Formula; Case; Method; Remark; Saddle-point energy with respect to the gaseous reactant [eV]
dissociation of adsorbed AlH₂F into adsorbed AlH₂ and an adsorbed F atom on Al-terminated γ-TiAl(110); -; r2SCAN+rVV10//rev-vdW-DF2; "the same calculation in rev-vdW-DF2 missed its lab check; the slab's lower magnetic state isn't used"; -1.60
reaction Ru(EtCp)(dmpd)* → Ru(CH3C(CH)CHC(CH2)CH3)(EtCp)* + H* on Ru(0001) precovered with 10.1 H per nm²; 1.59 nm² cell, dmpd: 2,4-dimethylpentadienyl; r2SCAN+rVV10//rev-vdW-DF2; "the same calculation in rev-vdW-DF2 missed its lab check on clean surfaces' barriers; the search may have missed a lower arrangement of the layer; any barrier to entering the layer is left out"; -1.09
reaction MoH2Cp2* → MoHCp2* + H* on Mo(110) precovered with 11.4 H per nm²; surface cell area 1.75 nm²; RPBE//rev-vdW-DF2; -; -0.64
decomposition of adsorbed AlH(CH₃)₂ to adsorbed AlH(CH₃) and adsorbed CH₃ on Al/Ir-terminated IrAl(110); -; rev-vdW-DF2; "this method missed its lab check; it probably has a faster way to split"; -2.49
reaction Si3H8* → SiH3SiH2* + SiH3* on Si-terminated tetragonal MoSi2(112) precovered with 12.1 O per nm²; surface cell area 1.24 nm²; RPBE//rev-vdW-DF2; "the layer has a lower arrangement that the search missed; the surface itself rearranges; may include a further rebuilding of the surface; a lower path, on which other bonds change too, may exist; only an estimate, as no saddle converged"; 1.74
reaction SiCl₃CH₃* → CH₃* + SiCl₃* on Si-terminated MnP-type RhSi(011) (axes b < a < c); -; RPBE//rev-vdW-DF2; a structure isn't fully relaxed; 1.95
cleavage of chlorine from surface-bound SiCl₃N(CH₃)₂, with SiCl₂N(CH₃)₂ and Cl both staying adsorbed, on C54-TiSi₂(111) terminated by silicon; -; RPBE//rev-vdW-DF2; -; 1.36
the reaction AlH3(N(CH3)3)* → AlH3* + N(CH3)3* on Ir(111) precovered with 11.6 Al per nm²; 1.03 nm² cell; rev-vdW-DF2; "this method missed its lab check on clean surfaces' barriers; the barrier may be too high, as the path starts above the reactants' lowest state; the saddle has no imaginary mode on a rigid slab; the search may have missed a lower arrangement of the layer"; -0.97